| Formula | Symmetry | Method | WF [eV] |
|---|---|---|---|
| ZrPd₂P₂(101̄1) surface | P3̄m1 | r2SCAN | 4.49 |
| MnPd₄(001) surface | I4/m | r2SCAN | 4.74 |
| Nb₆OsPd(210) surface | Pm3̄ | r2SCAN | 4.09 |
| BaPd₂Zn₂(133) surface | Fddd | r2SCAN | 3.26 |